Computed values

According to r2SCAN meta-GGA, Ta6NiGe2 [P-62m, no. 189] has a theoretical VBM–CBM gap of 0.00 eV. At the HSE12s level, a (010)-oriented surface of MnRh6Al5 [Cmmm, no. 65] (18.9 Å film) shows a theoretical VBM–CBM gap of 0.00 eV. According to HSE06 hybrid DFT, a (001)-oriented surface of Ba2HfS2Se2 [I4/mmm, no. 139] (16.2 Å film) has a theoretical VBM–CBM gap of 1.43 eV. According to HSE06 hybrid DFT, a (11-20)-oriented surface of Sc4RhInGa2 [R-3m, no. 166] (11.8 Å film) has a theoretical VBM–CBM gap of 0.00 eV.